## a-InGaZnO4 obtained at a quenching rate of 3 K ps⁻¹, O vacancy (charge +1; the missing O was bonded to 2 Ga and 2 Zn; nearest metals Ga at 1.8 Å, Zn at 2.0 Å, Zn at 2.3 Å, Ga at 2.4 Å and Ga at 3.6 Å)
LAK on r2SCAN geometries results
remark: not checked against measurements; a learned potential made the glass; this form is never the stable one in HSE06
standard deviation of the whole ESR pattern from In, Ga and H hyperfine splittings: 54.4 mT
standard deviation of the whole ESR pattern from In, Ga and H hyperfine splittings (without the nucleus that adds most): 5.3 mT
participation ratio of the spin (as a share of a cell of about 170 atoms): 0.051

## amorphous In-Zn-O with In:Zn = 1:3, interstitial H (charge 0; as H on metal; nearest metals Zn at 1.7 Å, Zn at 2.1 Å, Zn at 2.8 Å, Zn at 3.0 Å and Zn at 3.1 Å)
HSE06 on r2SCAN geometries results
remark: not checked against measurements; a learned potential made the glass; the structure isn't a minimum in HSE06; this form is never the stable one in HSE06
standard deviation of the whole ESR pattern from In, Ga and H hyperfine splittings: 17.8 mT
standard deviation of the whole ESR pattern from In, Ga and H hyperfine splittings (without the nucleus that adds most): 4.0 mT
participation ratio of the spin (as a share of a cell of about 150 atoms): 0.038

## amorphous InGaZnO_x (In/Ga/Zn molar ratio 2/1/1), O vacancy (charge +1; the missing O was bonded to 1 In, 1 Ga and 1 Zn; nearest metals Ga at 1.6 Å, In at 2.3 Å, Zn at 2.6 Å, Ga at 3.4 Å and Zn at 3.5 Å)
r2SCAN meta-GGA results
remark: not checked against measurements; a learned potential made the glass; this form is never the stable one in HSE06
standard deviation of the whole ESR pattern from In, Ga and H hyperfine splittings: 77.8 mT
standard deviation of the whole ESR pattern from In, Ga and H hyperfine splittings (without the nucleus that adds most): 25.6 mT
participation ratio of the spin (as a share of a cell of about 170 atoms): 0.036

## amorphous Ga-Zn-O with Ga:Zn = 1:2, O vacancy (charge +1; the missing O was bonded to 4 Zn; nearest metals Zn at 1.8 Å, Zn at 2.0 Å, Zn at 2.1 Å, Ga at 2.9 Å and Zn at 3.0 Å)
r2SCAN meta-GGA results
remark: not checked against measurements; a learned potential made the glass; this form is never the stable one in HSE06
standard deviation of the whole ESR pattern from In, Ga and H hyperfine splittings: 1.1 mT
standard deviation of the whole ESR pattern from In, Ga and H hyperfine splittings (without the nucleus that adds most): 0.9 mT
participation ratio of the spin (as a share of a cell of about 160 atoms): 0.076

## amorphous Ga-Zn-O with Ga:Zn = 1:1, interstitial H (charge 0; as H on metal; nearest metals Zn at 1.8 Å, Zn at 1.9 Å, Zn at 3.0 Å, Ga at 3.2 Å and Zn at 3.3 Å)
HSE06 on r2SCAN geometries results
remark: not checked against measurements; a learned potential made the glass; the structure isn't a minimum in HSE06; this form is never the stable one in HSE06
standard deviation of the whole ESR pattern from In, Ga and H hyperfine splittings: 15.8 mT
standard deviation of the whole ESR pattern from In, Ga and H hyperfine splittings (without the nucleus that adds most): 1.1 mT
participation ratio of the spin (as a share of a cell of about 160 atoms): 0.041

## amorphous InGaZnO_x (In/Ga/Zn molar ratio 2/3/1), O vacancy (charge +1; the missing O was bonded to 2 In and 1 Ga; nearest metals Ga at 1.6 Å, In at 2.5 Å, In at 2.6 Å, Zn at 2.9 Å and Ga at 2.9 Å)
LAK on r2SCAN geometries results
remark: not checked against measurements; a learned potential made the glass; this form is never the stable one in HSE06
standard deviation of the whole ESR pattern from In, Ga and H hyperfine splittings: 98.3 mT
standard deviation of the whole ESR pattern from In, Ga and H hyperfine splittings (without the nucleus that adds most): 52.7 mT
participation ratio of the spin (as a share of a cell of about 170 atoms): 0.040

## amorphous InGaZnO_x (In/Ga/Zn molar ratio 3/2/1), O vacancy (charge +1; the missing O was bonded to 2 In and 2 Ga; nearest metals Ga at 1.8 Å, Ga at 1.9 Å, In at 2.2 Å, In at 2.4 Å and Ga at 3.5 Å)
LAK on r2SCAN geometries results
remark: not checked against measurements; a learned potential made the glass; this form is never the stable one in HSE06
standard deviation of the whole ESR pattern from In, Ga and H hyperfine splittings: 37.1 mT
standard deviation of the whole ESR pattern from In, Ga and H hyperfine splittings (without the nucleus that adds most): 22.0 mT
participation ratio of the spin (as a share of a cell of about 170 atoms): 0.054

## amorphous InGaZnO_x (In/Ga/Zn molar ratio 2/1/2), O vacancy holding one H (charge 0; with one electron trapped on metals)
HSE06 on r2SCAN geometries results
remark: not checked against measurements; a learned potential made the glass; such forms are almost never the stable ones; most sites may ionize in a larger cell
standard deviation of the whole ESR pattern from In, Ga and H hyperfine splittings (mean over 5 sites): 376.0 mT
standard deviation of the whole ESR pattern from In, Ga and H hyperfine splittings (lowest of 5 sites): 104.0 mT
standard deviation of the whole ESR pattern from In, Ga and H hyperfine splittings (highest of 5 sites): 718.4 mT
scatter (1σ) of the standard deviation of the whole ESR pattern from In, Ga and H hyperfine splittings (over 5 sites): 267.4 mT

## amorphous In-Ga-O with In:Ga = 1:5, O vacancy (charge +1; the missing O was bonded to 3 Ga; nearest metals Ga at 1.7 Å, Ga at 2.7 Å, Ga at 2.7 Å, Ga at 3.2 Å and Ga at 3.3 Å)
LAK on r2SCAN geometries results
remark: not checked against measurements; a learned potential made the glass; this form is never the stable one in HSE06
standard deviation of the whole ESR pattern from In, Ga and H hyperfine splittings: 167.6 mT
standard deviation of the whole ESR pattern from In, Ga and H hyperfine splittings (without the nucleus that adds most): 22.0 mT
participation ratio of the spin (as a share of a cell of about 180 atoms): 0.020

## amorphous In-Zn-O with In:Zn = 5:1, O vacancy (charge +1; the missing O was bonded to 1 In and 2 Zn; nearest metals In at 1.7 Å, Zn at 2.1 Å, Zn at 2.7 Å, In at 3.6 Å and In at 3.6 Å)
r2SCAN meta-GGA results
remark: not checked against measurements; a learned potential made the glass; this form is never the stable one in HSE06
standard deviation of the whole ESR pattern from In, Ga and H hyperfine splittings: 344.6 mT
standard deviation of the whole ESR pattern from In, Ga and H hyperfine splittings (without the nucleus that adds most): 13.7 mT
participation ratio of the spin (as a share of a cell of about 170 atoms): 0.039

## amorphous Ga2O3 (a-Ga2O3), O vacancy holding one H (charge 0; as H on metal; the missing O was bonded to 3 Ga; nearest metals Ga at 1.7 Å, Ga at 1.8 Å, Ga at 2.1 Å, Ga at 3.4 Å and Ga at 3.4 Å)
LAK on r2SCAN geometries results
remark: not checked against measurements; a learned potential made the glass; this form is never the stable one in HSE06
standard deviation of the whole ESR pattern from In, Ga and H hyperfine splittings: 107.9 mT
standard deviation of the whole ESR pattern from In, Ga and H hyperfine splittings (without the nucleus that adds most): 25.8 mT
participation ratio of the spin (as a share of a cell of about 180 atoms): 0.036

## amorphous Ga-Zn-O with Ga:Zn = 5:1, interstitial H (charge 0; as H on metal; nearest metals Zn at 1.9 Å, Ga at 1.9 Å, Ga at 2.2 Å, Ga at 2.9 Å and Zn at 2.9 Å)
r2SCAN meta-GGA results
remark: not checked against measurements; a learned potential made the glass; this form is never the stable one in HSE06
standard deviation of the whole ESR pattern from In, Ga and H hyperfine splittings: 19.6 mT
standard deviation of the whole ESR pattern from In, Ga and H hyperfine splittings (without the nucleus that adds most): 4.3 mT
participation ratio of the spin (as a share of a cell of about 170 atoms): 0.031

## amorphous In-Ga-O with In:Ga = 1:1, O vacancy (charge +1; the missing O was bonded to 1 In and 2 Ga; nearest metals Ga at 1.7 Å, In at 1.9 Å, Ga at 2.5 Å, Ga at 3.3 Å and In at 3.4 Å)
HSE06 on r2SCAN geometries results
remark: not checked against measurements; a learned potential made the glass; this form is never the stable one in HSE06
standard deviation of the whole ESR pattern from In, Ga and H hyperfine splittings: 226.8 mT
standard deviation of the whole ESR pattern from In, Ga and H hyperfine splittings (without the nucleus that adds most): 32.1 mT
participation ratio of the spin (as a share of a cell of about 180 atoms): 0.040

## amorphous In-Zn-O with In:Zn = 1:1, interstitial H (charge 0; as H on metal; nearest metals Zn at 1.7 Å, Zn at 1.9 Å, Zn at 2.5 Å, Zn at 3.1 Å and Zn at 3.1 Å)
HSE06 on r2SCAN geometries results
remark: not checked against measurements; a learned potential made the glass; the structure isn't a minimum in HSE06; this form is never the stable one in HSE06
standard deviation of the whole ESR pattern from In, Ga and H hyperfine splittings: 16.9 mT
standard deviation of the whole ESR pattern from In, Ga and H hyperfine splittings (without the nucleus that adds most): 5.2 mT
participation ratio of the spin (as a share of a cell of about 160 atoms): 0.040

## amorphous In-Ga-Zn oxide (In:Ga:Zn = 1:2:1), O vacancy holding one H (charge 0; as H on metal; the missing O was bonded to 1 In, 1 Ga and 1 Zn; nearest metals In at 2.0 Å, Zn at 2.1 Å, Ga at 2.5 Å, Ga at 3.2 Å and Zn at 3.5 Å)
r2SCAN meta-GGA results
remark: not checked against measurements; a learned potential made the glass; this form is never the stable one in HSE06
standard deviation of the whole ESR pattern from In, Ga and H hyperfine splittings: 140.9 mT
standard deviation of the whole ESR pattern from In, Ga and H hyperfine splittings (without the nucleus that adds most): 53.6 mT
participation ratio of the spin (as a share of a cell of about 170 atoms): 0.045

## amorphous Ga-Zn-O with Ga:Zn = 1:5, O vacancy holding one H (charge 0; as H on metal; the missing O was bonded to 4 Zn; nearest metals Zn at 1.9 Å, Zn at 1.9 Å, Zn at 1.9 Å, Zn at 2.7 Å and Zn at 2.9 Å)
r2SCAN meta-GGA results
remark: not checked against measurements; a learned potential made the glass; it may ionize in a larger cell; this form is never the stable one in HSE06
standard deviation of the whole ESR pattern from In, Ga and H hyperfine splittings: 3.3 mT
standard deviation of the whole ESR pattern from In, Ga and H hyperfine splittings (without the nucleus that adds most): 2.5 mT
participation ratio of the spin (as a share of a cell of about 150 atoms): 0.058

## amorphous In-Ga-Zn oxide (In:Ga:Zn = 1:3:2), O vacancy holding one H (charge 0; as H on metal; the missing O was bonded to 1 In, 1 Ga and 1 Zn; nearest metals Zn at 1.8 Å, Ga at 1.8 Å, In at 2.5 Å, Ga at 3.1 Å and Zn at 3.2 Å)
HSE06 on r2SCAN geometries results
remark: not checked against measurements; a learned potential made the glass; this form is never the stable one in HSE06
standard deviation of the whole ESR pattern from In, Ga and H hyperfine splittings: 115.4 mT
standard deviation of the whole ESR pattern from In, Ga and H hyperfine splittings (without the nucleus that adds most): 12.3 mT
participation ratio of the spin (as a share of a cell of about 170 atoms): 0.027

## amorphous In-Ga-O with In:Ga = 3:1, O vacancy (charge +1; the missing O was bonded to 1 In and 2 Ga; nearest metals Ga at 1.7 Å, In at 2.1 Å, Ga at 2.1 Å, Ga at 3.2 Å and In at 3.2 Å)
HSE06 on r2SCAN geometries results
remark: not checked against measurements; a learned potential made the glass; this form is never the stable one in HSE06
standard deviation of the whole ESR pattern from In, Ga and H hyperfine splittings: 82.4 mT
standard deviation of the whole ESR pattern from In, Ga and H hyperfine splittings (without the nucleus that adds most): 57.5 mT
participation ratio of the spin (as a share of a cell of about 180 atoms): 0.043

## amorphous InGaZnO_x (In/Ga/Zn molar ratio 4/2/3), O vacancy (charge +1; the missing O was bonded to 3 In; nearest metals In at 1.9 Å, In at 2.2 Å, In at 2.3 Å, Ga at 3.0 Å and Zn at 3.1 Å)
r2SCAN meta-GGA results
remark: not checked against measurements; a learned potential made the glass; it may ionize in a larger cell; this form is never the stable one in HSE06
standard deviation of the whole ESR pattern from In, Ga and H hyperfine splittings: 232.5 mT
standard deviation of the whole ESR pattern from In, Ga and H hyperfine splittings (without the nucleus that adds most): 78.4 mT
participation ratio of the spin (as a share of a cell of about 170 atoms): 0.076

## amorphous In-Zn-O with In:Zn = 1:2, interstitial H (charge 0; as H on metal; nearest metals Zn at 2.2 Å, In at 2.5 Å, In at 2.6 Å, In at 2.9 Å and Zn at 3.0 Å)
r2SCAN meta-GGA results
remark: not checked against measurements; a learned potential made the glass; the structure isn't a minimum in HSE06; this form is never the stable one in HSE06
standard deviation of the whole ESR pattern from In, Ga and H hyperfine splittings: 26.1 mT
standard deviation of the whole ESR pattern from In, Ga and H hyperfine splittings (without the nucleus that adds most): 15.3 mT
participation ratio of the spin (as a share of a cell of about 160 atoms): 0.026

## amorphous In-Ga oxide (In:Ga = 1:2), O vacancy (charge +1; the missing O was bonded to 3 Ga; nearest metals Ga at 1.9 Å, Ga at 2.0 Å, Ga at 2.5 Å, In at 3.2 Å and Ga at 3.3 Å)
r2SCAN meta-GGA results
remark: not checked against measurements; a learned potential made the glass; it may ionize in a larger cell; this form is never the stable one in HSE06
standard deviation of the whole ESR pattern from In, Ga and H hyperfine splittings: 110.2 mT
standard deviation of the whole ESR pattern from In, Ga and H hyperfine splittings (without the nucleus that adds most): 24.7 mT
participation ratio of the spin (as a share of a cell of about 180 atoms): 0.032

## amorphous In2O3, O vacancy (charge +1; the missing O was bonded to 4 In; nearest metals In at 2.0 Å, In at 2.2 Å, In at 2.3 Å, In at 2.7 Å and In at 3.4 Å)
r2SCAN meta-GGA results
remark: not checked against measurements; a learned potential made the glass; it may ionize in a larger cell; this form is never the stable one in HSE06
standard deviation of the whole ESR pattern from In, Ga and H hyperfine splittings: 201.7 mT
standard deviation of the whole ESR pattern from In, Ga and H hyperfine splittings (without the nucleus that adds most): 94.5 mT
participation ratio of the spin (as a share of a cell of about 180 atoms): 0.091

## amorphous Ga-Zn oxide (Ga:Zn = 2:1), O vacancy holding one H (charge 0; as H on metal; the missing O was bonded to 2 Ga and 1 Zn; nearest metals Zn at 1.6 Å, Ga at 1.9 Å, Ga at 2.2 Å, Zn at 3.3 Å and Zn at 3.6 Å)
r2SCAN meta-GGA results
remark: not checked against measurements; a learned potential made the glass; this form is never the stable one in HSE06
standard deviation of the whole ESR pattern from In, Ga and H hyperfine splittings: 56.7 mT
standard deviation of the whole ESR pattern from In, Ga and H hyperfine splittings (without the nucleus that adds most): 14.2 mT
participation ratio of the spin (as a share of a cell of about 170 atoms): 0.046

## amorphous InGaZnO_x (In/Ga/Zn molar ratio 1/1/2), O vacancy (charge +1; the missing O was bonded to 2 In and 1 Ga; nearest metals In at 2.1 Å, Ga at 2.5 Å, In at 2.6 Å, Zn at 3.1 Å and In at 4.0 Å)
r2SCAN meta-GGA results
remark: not checked against measurements; a learned potential made the glass; this form is never the stable one in HSE06
standard deviation of the whole ESR pattern from In, Ga and H hyperfine splittings: 488.5 mT
standard deviation of the whole ESR pattern from In, Ga and H hyperfine splittings (without the nucleus that adds most): 19.4 mT
participation ratio of the spin (as a share of a cell of about 160 atoms): 0.040